Q: What does HSE06 on r²SCAN geometries give for an O atom (bonded to 3 In; to 3 In and 1 Zn without the defect; 2.19 Å from the defect) at an O vacancy (charge +2; the missing O was bonded to 2 In, 1 Ga and 1 Zn; nearest metals In at 2.0 Å, Zn at 2.1 Å, Ga at 2.3 Å, In at 2.8 Å and In at 2.8 Å) in melt-quenched amorphous InGaZnO$_{4}$ (quench rate 3 K/ps) (remark: such values missed their lab check; a learned potential made the glass; includes a lasting rearrangement of the glass)?
A: The ¹⁷O quadrupolar coupling constant C_Q is 5.55 MHz.